First-principles data

crystal; symmetry; case; functional; remark; result; observed
2H-SiGe; -; -; GFN1-xTB (tight binding); -; volume 23.2 Å³ per atom; -
orthorhombic In3AlN2Sb2; Pmm2, orthorhombic; under uniaxial strain of -0.8% in the [010] direction; PBEsol; -; "largest Sb–ligand distance in the first coordination shell 3.299 angstrom; mean lateral strain ε_lat 0.304 %"; -
Mg2CdZnO4; Pm; -0.8% biaxial strain in the (001) plane; HSE06@PBE; -; calculated band gap E_g 2.68 eV; -
trigonal TaHfCN; P3m1, trigonal; -; SCAN; doubtful: it includes the strain energy of another functional's geometry; formation enthalpy -0.84 eV per atom; -
monoclinic AlTaO4; C2/m, monoclinic; under uniaxial strain of +1.5% in the [010] direction; HSE06@PBE; -; calculated band gap E_g 5.92 eV; -
rhombohedral Sr3ZnIrO6; R-3c, rhombohedral; -; PBEsol; doubtful; "density of electronic states g(E) within roughly 0.4 eV on either side of the Fermi level 0.347 states/eV per atom; spin polarisation in the vicinity of the Fermi level -40.97 %"; -
orthorhombic VTaSe4; Cmmm, orthorhombic; under uniaxial strain of +1.5% in the [001] direction; optB88-vdW; -; "density of electronic states g(E) within roughly 0.2 eV on either side of the Fermi level 0.706 states/eV per atom; spin polarisation in the vicinity of the Fermi level 73.53 %; largest on-site spin moment 1.680 μ_B"; -
CaMgTa2N4; I-4m2; -2.25% biaxial strain in the (001) plane; PBE; -; "density of electronic states g(E) within roughly 0.2 eV on either side of the Fermi level 0.251 states/eV per atom; E(ε) − E(0) 21.85 meV per atom; average of the two in-plane principal stresses (tension taken as positive) -14.42 GPa"; -
antiperovskite La3InC; -; -; PBE; -; "density of electronic states g(E) within roughly 0.2 eV on either side of the Fermi level 0.730 states/eV per atom; G_VRH 37.43 GPa; E_Hill 91.86 GPa; elastic constant C11 107.6 GPa; elastic constant C12 30.32 GPa; elastic constant C44 36.63 GPa"; -
tetragonal Sr2HfSnO6; P4/mmm, tetragonal; at 6 GPa; PBEsol; -; "cell parameter a 5.697 angstrom; length of lattice vector c 4.053 angstrom; density 7.176 g/cc; mean NN distance 2.181 angstrom; Sn-site bond length averaged over the 6 nearest neighbours 2.014 angstrom"; -
monoclinic Ge3C5; Cm, monoclinic; at 6 GPa; rev-vdW-DF2; -; "largest C–ligand distance in the first coordination shell 1.747 angstrom; relative volume change -8.430 %"; -
Mn2FeNi; P4/mmm; +1% biaxial strain in the (100) plane; PBEsol; doubtful; "length of lattice vector c 3.532 angstrom; density 9.007 g/cc; mean NN distance 2.420 angstrom; minimum first-shell distance around Mn 2.420 angstrom; largest Mn–ligand distance in the first coordination shell 2.471 angstrom; strain component in the direction normal to (100) -1.016 %"; -
monoclinic InAlO3; C2/m, monoclinic; -; PBE; doubtful; hole effective mass m_h* harmonically averaged over directions 0.837 m0; -
NbSeS; -; sheet, on the lattice of MoSeS; PBEsol; doubtful; work function 5.46 eV; -
orthorhombic LaPd; Cmcm, orthorhombic; -; PBE; -; "density of electronic states g(E) within roughly 0.2 eV on either side of the Fermi level 0.786 states/eV per atom; average Fermi velocity 4.761 10⁵ m/s"; -
monoclinic ZnN2H4Se; P21, monoclinic; -; LDA; doubtful: it includes the strain energy of another functional's geometry; formation enthalpy -0.45 eV per atom; -
tetragonal Ba3In2O6; I4/mmm, tetragonal; -; r2SCAN; -; formation enthalpy -2.41 eV per atom; -
trigonal CdHgTe2; P3m1, trigonal; (0001) plane strained biaxially by +1%; LDA; -; volume 34.2 Å³ per atom; -
orthorhombic ZrSb2; Fddd, orthorhombic; (100) plane strained biaxially by -0.75%; PBE; -; "cell parameter a 5.660 angstrom; unit-cell parameter b 9.322 angstrom; length of lattice vector c 10.60 angstrom; density 7.953 g/cc; mean NN distance 3.080 angstrom; minimum first-shell distance around Sb 3.080 angstrom"; -
rhombohedral PbSi4CGe4; R3m, rhombohedral; -; PBE; -; density of electronic states g(E) within roughly 0.2 eV on either side of the Fermi level 0.235 states/eV per atom; -
rhombohedral LiBiTiSnO6; R3, rhombohedral; -; PBEsol; -; volume 11.9 Å³ per atom; -
D022 HfAl3; -; -; r2SCAN; -; K_0 116 GPa; -
ZrSi; Pm-3m; -; LDA; doubtful: it includes the strain energy of another functional's geometry; ΔE (vs. Cmmm phase) 217.1 meV per atom; -
tetragonal InAlN2; P-4m2, tetragonal; -; HSE03; -; calculated smallest direct gap 2.062 eV; Al0.5In0.5N (alloy, wurtzite, P63mc): optical gap 2.56 eV (film, sputtered on sapphire, degenerate n-type 10^20-10^21 cm-3, Burstein-Moss shifted)
monoclinic SnSi5Ge6; C2, monoclinic; (010) plane strained biaxially by +1%; GFN1-xTB (tight binding); -; "hole effective mass m_h* harmonically averaged over directions 0.176 m0; E(ε) − E(0) 1.564 meV per atom; average of the two in-plane principal stresses (tension taken as positive) 1.043 GPa"; -
tetragonal LiCuBr2; P4/mmm, tetragonal; -; PBE; without LO-TO splitting; highest phonon wavenumber at q = 0 (without LO–TO splitting) 167 cm-1; -
monoclinic InGaAl2O6; Cm, monoclinic; -; MACE-MPA-0 (machine-learned potential); -; K_0 141 GPa; -
tetragonal Ca2AsH; P4/mmm, tetragonal; -; PET-OMAD-S (machine-learned potential); -; formation enthalpy -0.93 eV per atom; -
defect chalcopyrite CdGa2Se4; -; -; MACE-MPA-0 (machine-learned potential); -; formation enthalpy -0.64 eV per atom; -
orthorhombic Co2Al13Cd; Amm2, orthorhombic; (001) plane strained biaxially by -1%; CHGNet 0.3.0 (machine-learned potential); doubtful: it relaxed to a cell whose proportions differ from the given one's by over 8%; volume 16.9 Å³ per atom; -
YLuAl2O6; R3; on the lattice of LuBiAl2O6; PBE; doubtful; hole effective mass m_h* harmonically averaged over directions 1.711 m0; -
FeCoO4; -; nanosheet, under an in-plane biaxial strain of +1%; PBE; -; "density of electronic states g(E) within roughly 0.2 eV on either side of the Fermi level 0.573 states/eV per atom; spin polarisation in the vicinity of the Fermi level -89.10 %; largest on-site spin moment 1.968 μ_B"; -